{"formula": "manganese at the Σ13 (431) symmetric tilt boundary about the [-111] axis in fcc copper", "case": "substituting for Cu, 3.07 solute atoms per nm²", "xc": "DFT-r2SCAN", "shortest Mn-Cu contact [angstrom]": 2.56, "net atomic charge of the Mn solute from Bader analysis [e]": 0.80, "change in grain boundary normal expansion with respect to the clean boundary [angstrom]": 0.07, "local magnetic moment on the Mn solute [Bohr magnetons]": 4.16}
{"formula": "substitutional Mn on Cu sites at the θ-CuAl2 (101)[010] symmetric tilt boundary", "case": "1.08 solute atoms per nm²", "xc": "DFT-r2SCAN", "remark": "a lower structure of the clean boundary exists; the solute's site lies off the boundary plane", "shortest Mn-Cu contact [angstrom]": 2.40, "shortest Mn-Al contact [angstrom]": 2.42, "change in grain boundary normal expansion with respect to the clean boundary [angstrom]": 0.03}